Computed values

According to HSE06 band edges on the r²SCAN+rVV10 line-up, a shorted capacitor of polar (Pca21) Hf0.5Zr0.5O2 (001) between Ti-ended TiN(111) electrodes (8 cation planes thick, ordered alloy, rock-salt TiN strained to fit the film, abrupt single-domain model, polarization counted from cubic fluorite, with 1/6 O removed for each outermost cation at its top interface, polarized toward the top interface) (remark: this method missed its lab check; a band edge is near the Fermi level in r2SCAN+rVV10, so carriers may spill into the film) has an n-type Schottky barrier with polarisation pointing away from the interface of 1.27 eV, a Schottky barrier for electrons ΦBn (P toward the contact) of 0.71 eV, a hole barrier Φh at the interface with negative bound polarization charge of 4.48 eV and a Φp (P pointing toward the interface) of 5.04 eV.
According to PBEsol ΔSCF on r²SCAN+rVV10 geometries, an N atom (in C3H3N2; bonded to H and 2 C) of reacted imidazole (split into C3H3N2 (on Mo) and H (on Mo)) on (110) surface of molybdenum with a 2×1 superstructure of oxygen in threefold hollows at half-monolayer coverage (coverage 0.89 per nm²) (remark: not checked against measurements; other products may be lower) has a core-level N 1s binding-energy shift (relative to N bonded to H and 2 C in gaseous imidazole, after adding the adsorbate-free surface's work function) of -1.45 eV.
According to r2SCAN, Os on the Zr site (OsZr) in monoclinic zirconium dioxide (net spin 1 μB at charge +3 and 2 μB at charge +2) (remark: such values missed their lab check) has a luminescence band width at 0 K for capture of an electron by the defect with charge +3 of 0.49 eV.
According to r²SCAN ΔSCF on r²SCAN+rVV10 geometries, a C atom (bonded to 3 H and N; one of 10 alike) of intact adsorbed Ta(NMe2)5 on Ru(0001)-(2×2) with 0.25 ML of O in hcp sites (coverage 0.99 per nm²) (remark: not checked against measurements) has an initial-state part of the C 1s shift (relative to C bonded to 3 H and N in gaseous Ta(NMe2)5, after adding the adsorbate-free surface's work function) of 1.50 eV.
At the r²SCAN ΔSCF on r²SCAN+rVV10 geometries level, an N atom (in a molecule with no bond to the surface; bonded to 2 H and 2 C; donating 2 H bonds to O) of intact adsorbed HNMe2 on SiO2(0001) (α-quartz, 9.7 geminal silanols/nm²) (coverage 0.70 per nm²) (remark: its lab check passed, but had no case like this) shows a N 1s binding energy (referenced to the vacuum level of the adsorbate-free surface, calibrated to one measured line) of 406.72 eV.
According to HSE06 ΔSCF, an O atom (bonded to 3 Al at 1.77 to 2.04 Å and 1 Zr at 2.76 Å; 2.4 Å from the defect's centre; 1.6 Å into the amorphous Al2O3 from the interface) at an O vacancy (charge +2; 0.3 Å into the amorphous Al2O3 from the interface) in a stack of non-crystalline ZrO2 layer over a non-crystalline Al2O3 underlayer (remark: atoms' shifts narrowly missed their lab check; one small model of the interface; includes a wider rearrangement of the stack; atoms move off their sites; the defect has rebonded away from its first site; includes this model's interface dipole; not converged with the cell's size) has a ΔBE(O 1s) vs. the interior mean of defect-free amorphous ZrO2 of 1.32 eV.
At the ωB97X-D3(BJ) level, the homogeneous gas-phase protolytic reaction between Al(CH3)2Cl and HI producing Al(CH3)ClI and CH4 shows an entropy of activation at 298 K with respect to the free reactants (singlet channel, 1 bar standard state) of -145.5 J/(mol K) and a ΔE_ZPE (singlet TS minus separated reactants) of 2.3 kJ mol⁻¹.
At the r²SCAN+rVV10 level, Zn-doped, O-deficient tetragonal ZrO2 (P42/nmc) with Zn on 3.12% of cation sites and compensating vacancies on 1.56% of O sites (clamped to the polar phase's (111) plane at 0% biaxial strain, in its own lowest orientation, one quasi-random Zr31ZnO63 cell) (remark: this method missed its lab check) shows an average clamped static dielectric constant of 46.7, a static εzz at fixed strain, z along the film normal and the fourfold axis at about 55° to z of 45.8, a lowest principal low-frequency permittivity at constant strain, electronic plus ionic of 19.0, an intermediate principal static dielectric constant (strain-clamped) of 60.3 and an ε_max^S (static, largest principal value) of 60.8.
According to r²SCAN+rVV10//rev-vdW-DF2, cyclo[CH(SiCl3)CHCHCHCH]* → cyclo[CH(SiCl2)CHCHCHCH]* + Cl* on δ-Ni2Si(100) with Ni termination, lattice axes ordered b < a < c (remark: not checked against measurements) has a ΔE of reaction with adsorbates at infinite separation of -1.31 eV.
According to PBE0-D3(BJ)//ωB97X-D3(BJ), the gas-phase dissociative electron attachment e⁻ + Ge(OEt)4 → Ge(OEt)3⁻ + OEt (remark: not checked against measurements; a structure keeps a stray imaginary mode) has an Eth (thermochemical, 0 K) of 1.16 eV.
At the r²SCAN+rVV10 level, a short-circuited TiN(111)/Al0.67Sc0.33N(0001)/TiN(111) capacitor with a wurtzite film and Ti-terminated electrodes (8 cation planes thick, ordered alloy with zigzag chains of the rarer cation, rock-salt TiN strained to fit the film, abrupt single-domain model, with 1 N added for each outermost cation at its top interface, polarized away from the top interface, planes counted from the interface that the polarization points away from) (remark: not checked against measurements; the electrode is strained by up to 5.6%; an electrode reconstructed) shows a DOS at the Fermi level in cation layer 1 of 0.0049 per eV per cation, a DOS at the Fermi level in cation layer 2 of 0.00062 per eV per cation, a DOS at the Fermi level in cation layer 3 of 7.8e-05 per eV per cation, a DOS at the Fermi level in cation layer 4 of 6.4e-05 per eV per cation, a DOS at the Fermi level in cation layer 5 of 0.00033 per eV per cation and a DOS at the Fermi level in cation layer 6 of 0.0015 per eV per cation.
At the PBEsol on rescaled r²SCAN geometries level, an unsupported (111) film with a thickness of 0.69 nm, made of Al (aluminum) in Fm-3m, no. 225 (3 atomic layers, with 7.3 O atoms/nm² adsorbed in an ordered layer on the top face, 300 K, current along [1-21]) (remark: not checked against measurements) shows a G_ball/W of 6.49 G₀/nm, a specific ballistic conductance Gb/A of 0.722 ×10¹⁵ S/m², a bulk-normalized ballistic conductance per area of 0.482, a conductivity relative to bulk at the same constant relaxation time of 0.276 and a ballistic conductance normalised by that of the bare film for the same transport direction of 0.571.
According to LAK on r²SCAN geometries, a Ga atom (neighbours O at 1.78, 1.81 and 1.90 Å; nearest metal Zn at 2.77 Å; 1.73 Å from the defect) with the most spin in its sphere at an O vacancy (charge +1; the missing O was bonded to 2 Ga and 1 Zn; nearest metals Ga at 1.7 Å, Ga at 1.8 Å, Zn at 2.0 Å, In at 3.7 Å and Zn at 3.8 Å) in InGaZnO4 in the amorphous state (remark: a learned potential made the glass; this form is never the stable one in HSE06) has a l = 0 component of the spin population in the atom's PAW augmentation sphere of 0.057 electrons, a spin-up minus spin-down p occupancy of the atom's PAW sphere of 0.077 electrons and an atomic d spin population ρd within the PAW radius of 0.008 electrons.
At the r2SCAN level, an interstitial F atom (F_i) in rhombohedral BTO in R3m, no. 160 shows a nearest-neighbor F-Ti distance (charge state +1) of 2.08 angstrom and a nearest-neighbor F-O distance (charge state -1) of 2.11 angstrom.
At the r²SCAN+rVV10 level, a short-circuited TiN(111)/AlN(0001)/TiN(111) capacitor with a wurtzite film and N-terminated electrodes (8 cation planes thick, rock-salt TiN strained to fit the film, abrupt single-domain model) (remark: not checked against measurements) shows a mean out-of-plane polar cation–anion displacement δz in the bulk crystal of 0.59 angstrom.
According to HSE06 on r²SCAN+rVV10 geometries, Zn-doped rocksalt Al0.75Sc0.25N with 12.5% cation substitution and charge-compensating vacancies on 4.17% of the nitrogen sites (stress-free, one quasi-random Al30Sc12Zn6N46 cell) (remark: this method missed its lab check) has a calculated E_gap (counting any defect levels) of 2.0 eV.